Task: estimate the ωB97M-V//PBE0-D3(BJ) result for the gas-phase reaction InCl2(NHEt) → InHCl2 + HN=CHMe (remark: not checked against measurements).
Answer: ΔH‡_298K for a single step 145.3 kJ/mol, ΔG^‡ for one step at 298 K, 1 bar 149 kJ/mol, ΔG^‡ for one step at 500 K, 1 bar 150 kJ/mol and ΔG^‡ for one step at 700 K, 1 bar 151 kJ/mol